| Crystal | Case | Functional | Remark | Result |
|---|---|---|---|---|
| a-InGaZnO (In:Ga:Zn = 1:3:2) | Ga atom (bonded to 4 O at 1.81 to 1.92 Å) (the lower in coupling of 2 such), defect-free, quenched sample 5 | LAK on r²SCAN geometries | such values missed their lab check; a learned potential made the glass | ⁷¹Ga quadrupolar coupling constant C_Q 18.6 MHz |
| amorphous InGaZnO4 | Ga atom (bonded to 4 O; 3.66 Å from the defect) at an O vacancy (charge 0; the missing O was bonded to 1 Ga and 2 Zn; nearest metals Zn at 1.8 Å, Zn at 2.4 Å, Ga at 3.5 Å, Zn at 3.6 Å and Zn at 3.6 Å) | LAK on r²SCAN geometries | such values missed their lab check; a learned potential made the glass; it may ionize in a larger cell; includes a lasting rearrangement of the glass | ⁷¹Ga quadrupolar coupling constant C_Q -7.4 MHz |
| a-InGaZnO (In:Ga:Zn = 1:2:1) | Ga atom (with a share of the trapped electrons; neighbours O at 1.85, 1.92 and 1.97 Å; nearest metal Zn at 2.44 Å; 1.44 Å from the defect) at an O vacancy holding one H (charge -1; as H on metal; the missing O was bonded to 3 Ga; nearest metals Ga at 1.4 Å, Zn at 2.0 Å, Ga at 2.3 Å, Zn at 3.0 Å and Ga at 3.2 Å) | HSE06 on r²SCAN geometries | such values missed their lab check; a learned potential made the glass; metals trap two of the electrons, and in HSE06 such forms are almost never as stable as charge +1 | ⁷¹Ga quadrupolar coupling constant C_Q -31.1 MHz; EFG asymmetry parameter η 0.32 |
| a-InGaZnO (In:Ga:Zn = 1:4:1) | Ga atom (bonded to 4 O at 1.82 to 1.93 Å), defect-free, quenched sample 1 | LAK on r²SCAN geometries | such values missed their lab check; a learned potential made the glass | ⁷¹Ga quadrupolar coupling constant C_Q 10.2 MHz |
| a-InGaZnO (In:Ga:Zn = 2:2:1) | Ga atom (bonded to 4 O at 1.83 to 1.88 Å), defect-free, quenched sample 6 | HSE06 on r²SCAN geometries | such values missed their lab check; a learned potential made the glass | ⁷¹Ga quadrupolar coupling constant C_Q -13.3 MHz |
| amorphous indium gallium oxide with an atomic In:Ga ratio of 1:1 | Ga atom (bonded to 4 O at 1.83 to 1.90 Å) (the higher in coupling of 2 such), defect-free, quenched sample 3 | LAK on r²SCAN geometries | such values missed their lab check; a learned potential made the glass | ⁷¹Ga quadrupolar coupling constant C_Q 17.4 MHz |
| amorphous indium gallium oxide with an atomic In:Ga ratio of 1:5 | Ga atom (bonded to 4 O at 1.82 to 1.87 Å) (the higher in coupling of 2 such), defect-free, quenched sample 2 | r2SCAN | such values missed their lab check; a learned potential made the glass | ⁷¹Ga quadrupolar coupling constant C_Q 21.2 MHz; EFG asymmetry parameter η 0.37 |
| amorphous indium gallium oxide with an atomic In:Ga ratio of 1:2 | Ga atom (bonded to 5 O at 1.89 to 2.03 Å), defect-free, quenched sample 1 | LAK on r²SCAN geometries | such values missed their lab check; a learned potential made the glass | ⁷¹Ga quadrupolar coupling constant C_Q 9.7 MHz |
| a-InGaZnO (In:Ga:Zn = 4:2:3) | Ga atom (bonded to 5 O; 3.96 Å from the defect) at an O vacancy holding two H (charge 0; as two H on metals; the missing O was bonded to 3 In; nearest metals In at 2.0 Å, In at 2.2 Å, In at 2.3 Å, Ga at 3.0 Å and Zn at 3.1 Å) | r2SCAN | such values missed their lab check; a learned potential made the glass | ⁷¹Ga quadrupolar coupling constant C_Q 12.0 MHz; EFG asymmetry parameter η 0.69 |
| amorphous Ga2O3 | Ga atom (with a share of the trapped electrons; neighbours O at 1.89, 1.94 and 1.95 Å; nearest metal Ga at 2.49 Å; 1.63 Å from the defect) at an O vacancy holding one H (charge -1; as H on metal; the missing O was bonded to 3 Ga; nearest metals Ga at 1.6 Å, Ga at 1.6 Å, Ga at 2.1 Å, Ga at 3.3 Å and Ga at 3.4 Å) | HSE06 on r²SCAN geometries | such values missed their lab check; a learned potential made the glass; metals trap two of the electrons, and in HSE06 such forms are almost never as stable as charge +1 | ⁷¹Ga quadrupolar coupling constant C_Q -30.0 MHz; EFG asymmetry parameter η 0.16 |
| amorphous gallium zinc oxide with an atomic Ga:Zn ratio of 2:1 | Ga atom (bonded to 4 O at 1.81 to 1.91 Å) (the lower in coupling of 2 such), defect-free, quenched sample 2 | HSE06 on r²SCAN geometries | such values missed their lab check; a learned potential made the glass | ⁷¹Ga quadrupolar coupling constant C_Q -19.2 MHz |
| a-InGaZnO (In:Ga:Zn = 3:2:1) | Ga atom (bonded to 4 O; 3.71 Å from the defect) at an O vacancy (charge 0; the missing O was bonded to 3 In and 1 Ga; nearest metals Ga at 1.4 Å, In at 1.8 Å, In at 2.3 Å, In at 2.9 Å and Ga at 3.7 Å) | HSE06 on r²SCAN geometries | such values missed their lab check; a learned potential made the glass; the structure isn't a minimum in HSE06 | ⁷¹Ga quadrupolar coupling constant C_Q -22.2 MHz |
| amorphous In-Ga-Zn oxide (In:Ga:Zn = 1:1:2) | Ga atom (bonded to 6 O; 3.67 Å from the defect) at an O vacancy holding one H (charge -1; as H on metal; the missing O was bonded to 1 In, 1 Ga and 2 Zn; nearest metals Zn at 1.9 Å, Zn at 1.9 Å, In at 2.5 Å, Ga at 2.9 Å and In at 3.4 Å) | LAK on r²SCAN geometries | such values missed their lab check; a learned potential made the glass; it may ionize in a larger cell; metals trap two of the electrons, and in HSE06 such forms are almost never as stable as charge +1; includes a lasting rearrangement of the glass | ⁷¹Ga quadrupolar coupling constant C_Q 18.4 MHz |
| amorphous indium gallium oxide with an atomic In:Ga ratio of 3:1 | Ga atom (bonded to 5 O; 3.42 Å from the defect) at an O vacancy holding two H (charge 0; as two H on metals; the missing O was bonded to 1 In and 2 Ga; nearest metals Ga at 1.8 Å, In at 2.2 Å, Ga at 2.5 Å, Ga at 2.9 Å and Ga at 3.5 Å) | LAK on r²SCAN geometries | such values missed their lab check; a learned potential made the glass | ⁷¹Ga quadrupolar coupling constant C_Q -12.4 MHz |
| a-InGaZnO (In:Ga:Zn = 4:1:1) | Ga atom (bonded to 4 O at 1.83 to 1.88 Å), defect-free, quenched sample 1 | r2SCAN | such values missed their lab check; a learned potential made the glass | ⁷¹Ga quadrupolar coupling constant C_Q -12.9 MHz; EFG asymmetry parameter η 0.26 |
| a-InGaZnO (In:Ga:Zn = 2:1:2) | Ga atom (bonded to 4 O; 3.52 Å from the defect) at interstitial H (charge -1; as a hydroxyl; nearest metals Ga at 2.5 Å, Ga at 2.6 Å, Zn at 2.7 Å, Zn at 2.7 Å and Zn at 3.0 Å) | LAK on r²SCAN geometries | such values missed their lab check; a learned potential made the glass; it may ionize in a larger cell; metals trap two of the electrons, and in HSE06 such forms are almost never as stable as charge +1; includes a lasting rearrangement of the glass | ⁷¹Ga quadrupolar coupling constant C_Q -15.8 MHz |
| a-InGaZnO (In:Ga:Zn = 3:1:2) | Ga atom (bonded to 4 O at 1.81 to 1.93 Å), defect-free, quenched sample 3 | HSE06 on r²SCAN geometries | such values missed their lab check; a learned potential made the glass; the sign means little, as η is near 1 | ⁷¹Ga quadrupolar coupling constant C_Q -15.0 MHz |